The reaction Si-C + HF → Si-F + H-C of one molecule with one Si-C bond in Si36N22C28H54 model of a-SiCN:H at 39 at% H (mean over 3 typical bonds) was studied in r2SCAN on r2SCAN+rVV10 geometries (remark: barely checked against measurements; the glass is a bond-switching model; probably about 0.2 eV too low, to judge by coupled cluster on molecules), where its energy of the activated complex relative to the free gas and the bare glass equals 1.83 eV and its energy barrier relative to the most stable pre-reaction complex at the bond equals 2.19 eV.
Within r2SCAN+rVV10, gadolinium-doped Ga0.75Sc0.25N, hexagonal BN-like polymorph with planarity enforced, 12.5% cation-site doping (stress-free, one quasi-random Ga30Sc12Gd6N48 cell) is found to have an effective coordination number around N of 3.9 and a mean bond length around N of 2.048 angstrom.
A free-standing (111) nanofilm (thickness 3.08 nm) of Rh (Fm-3m) (14 atomic layers, 300 K, current along [1-21]) was studied in DFT-r2SCAN (remark: not checked against measurements; magnetic here, unlike the bulk, perhaps spuriously; functionals differ widely on its moments), where its ballistic conductance divided by width (G_b/W) equals 71.2 G₀/nm, its Sharvin conductance per unit area equals 1.79 ×10¹⁵ S/m², its ratio of ballistic conductance per cross-sectional area to that of the bulk equals 0.777, its σ/σ_bulk in the constant relaxation time approximation with τ = τ_bulk equals 0.652 and its ratio of majority-spin to total ballistic conductance equals 49 %.
An In atom (bonded to 5 O; 2.82 Å from the defect) at an O vacancy holding one H (charge -1; as H on metal; the missing O was bonded to 3 In; nearest metals In at 1.4 Å, In at 1.9 Å, In at 2.3 Å, In at 3.1 Å and In at 3.8 Å) in amorphous-phase In2O3 was studied in HSE06 on r2SCAN geometries (remark: such values missed their lab check, which had only other elements; a learned potential made the glass; metals trap two of the electrons, and in HSE06 such forms are almost never as stable as charge +1), where its C_Q (e²qQ/h) of ¹¹⁵In equals 272 MHz.
Within PBE0-D3(BJ), the gas-phase reaction Sb(NMe2) → Sb + NMe2 (remark: a ground state's spin is unsure) is found to have a Sb-L bond length in the reactant (L = leaving ligand, bound through N) of 2.015 angstrom, a summed Wiberg-Mayer bond order to the departing ligand of 1.06, a reciprocal of the compliance constant of the bond that breaks of 286 N/m, an atoms-in-molecules (AIM) charge on the leaving ligand in the reactant of -0.47 e and a vertical bond dissociation energy, electronic energy only of 189 kJ mol⁻¹.
The coherent twin interface on the (111) plane in cadmium telluride (CdTe) (F-43m) (a rotation twin, under 2% tensile biaxial strain in the plane, repeated every 34 Å) was studied in HSE06 on r2SCAN geometries (remark: not checked against measurements; a shift away from the gap comes only from the repetition), where its theoretical narrowing of the energy gap E_g equals -0.011 eV, its valence-band offset relative to the perfect crystal (positive when the edge is higher) equals -0.005 eV and its E_CBM − E_CBM(perfect crystal) equals 0.006 eV.
V_O near the m-HfO2(001)/a-SiO2 interface (3.5 Å into the amorphous SiO2 from interface 2, at a site bonded to 2 Si) was studied in DFT-HSE06 (remark: one site in one model), where its total spin magnetic moment (q = +1) equals 1 Bohr magnetons, its shortest Si-Si distance across the vacancy in charge state +1 equals 2.65 angstrom and its highest Hirshfeld atomic spin density, on Si, q = +1 equals 0.37 Bohr magnetons.
the exchange reaction TaCl5(g) + Zn(C2H5)2(g) → Ta(C2H5)Cl4(g) + Zn(C2H5)Cl(g) was studied in ωB97X-D3(BJ), where its entropy change of the reaction at 298 K and 1 bar equals 4.4 J/(mol K) and its reaction zero-point energy change ΔE_ZPE equals 2.5 kJ mol⁻¹.
A C atom (in C2H5O2; bonded to H, 2 O and C) of reacted acetic acid (turned into C2H5O2 (with H from the slab, on Si)) on (2×1)-reconstructed Si0.5Ge0.5(100) with each dimer atom capped by a single H (coverage 0.82 per nm²) was studied in PBEsol ΔSCF on r2SCAN+rVV10 geometries (remark: one random arrangement of the alloy; other products may be lower), where its C 1s BE (vs. E_vac of the adsorbate-free surface, one-point calibration to experiment) equals 292.49 eV.
Within DFT-PBEsol, wurtzite ZnO with Ga on 4.17% of the cation sites and compensating vacancies on 2.08% of the cation sites (stress-free, one quasi-random Zn45Ga2O48 cell) (remark: not checked against measurements) is found to have a unit-cell edge length a of 3.230 angstrom and a lattice constant c of 5.206 angstrom.
Within DFT-r2SCAN, an In atom (bonded to 6 O; 2.49 Å from the defect) at interstitial H (charge +1; as a hydroxyl; nearest metals Zn at 2.4 Å, Zn at 2.4 Å, In at 2.5 Å, Zn at 2.8 Å and In at 2.9 Å) in amorphous oxide with a metal composition of In:Ga:Zn = 5:1:6 (remark: not checked against measurements; a learned potential made the glass; without the cell's charged background, about 0.2 eV higher per unit of positive charge; with the core hole its sign may differ) is found to have an initial-state ΔBE(In 1s) vs. the In mean in the defect-free film of 0.26 eV and a change in the atom's initial-state In 1s binding energy on introducing the defect of 0.09 eV.
Al on Ta's site at the coherent twin boundary on (112) in Ta (Im-3m) (after sliding sideways from the ideal structure) was studied in RPBE on r2SCAN geometries (remark: not checked against measurements; the reference site may not be converged), where its E_seg at the site nearest the fault plane, negative for binding equals -0.098 eV.